DFT results

tetragonal Mn₃FeNi₆ (space group P4/mmm) was studied in r²SCAN, where its formation energy equals -0.16 eV/atom. Within HSE06, rhombohedral GaAlSiO₄ (space group R3c) is found to have a theoretical least direct gap of 4.51 eV. rhombohedral MgNb₂O₄ (space group R3m) was studied in r2SCAN+rVV10, where its density equals 5.95 g/cm³, its energy above competing phases equals 267 meV/atom and its cohesive energy equals 6.35 eV/atom. Within r2SCAN, intrinsic part, bands filled at 300 K, Ta2AuC (space group P63/mmc) is found to have a spin Hall conductivity in r2SCAN of -317 ħ/e S/cm and a spin Hall conductivity in r2SCAN with the spin along its own flow of 120 ħ/e S/cm. Within HSE06 with spin-orbit coupling where it matters, at 300 K, HfZrSe2S4 (space group Pm) (carriers: electrons) is found to have a density-of-states mass of the electrons in HSE06 of 1.48 mₑ. A (001) slab of tetragonal ZnSc₁₂N₁₃ (space group I4/m) was studied in r²SCAN, where its work function equals 4.19 eV. Within r2SCAN+rVV10, trigonal MoSe₂ (space group P31m) is found to have a net magnetic moment of 0.00 μB/atom. Within r²SCAN, monoclinic Mn₈FeGe₇N₁₆ (space group P2) is found to have a volume of 11.6 Å³/atom.